[HSEsol] BaSb2Te4 [#62], nonmagnetic calculation: volume per atom = 34 Å³/atom
[r²SCAN+U] manganese iron oxide (Mn6Fe17O32) [#2]: maximum atomic magnetic moment μ_max = 4.13 μ_B, magnetization = 1.03 T, ferromagnetic stabilization energy relative to the lowest competing magnetic order = -201.3 meV per magnetic atom
[AFQMC on cohesion (against r²SCAN)] aluminum molybdenum oxide (Al2MoO6) [#5]: change in cohesive energy on going from DFT to auxiliary-field QMC = -0.04 eV/atom
[r²SCAN+U] cobalt iridium oxide (CoIr2O4) [#227]: elastic shear modulus = 50 GPa, Young's modulus E = 139 GPa
[r²SCAN+U] Cu4VO4 [Immm]: calculated smallest direct band-gap energy Eg,dir = 0.71 eV
[DFT-r2SCAN] molybdenum nitride (Mo3N4) [#57]: magnetic moment = 0.0 Bohr magnetons per atom
[DFT-r2SCAN] thorium iron boride (ThFe2B2) [#65]: theoretical density = 9.18 g/cm³, energy above the convex hull of competing phases = 150 meV/atom, E_coh = 5.72 eV/atom, density of states at the Fermi energy = 0.54 per eV per atom
[DFT-r2SCAN] intermetallic U2Ir3Zn [#194], (10-10)-oriented surface: work function = 4.2 eV
[r²SCAN+U] copper manganese tin oxide (Cu2MnSnO4) [#10]: K0 = 133 GPa
[r²SCAN+U] aluminum vanadium oxide (AlV2O4) [#19]: K0 = 174 GPa
[DFT-PBEsol] intermetallic TiCoPd2 [#99], (100)-oriented surface: surface energy = 2.3 J m⁻²
[DFT-r2SCAN] chromium aluminum silicide (CrAlSi2) [#63]: elastic shear modulus = 85 GPa, Young's modulus E = 212 GPa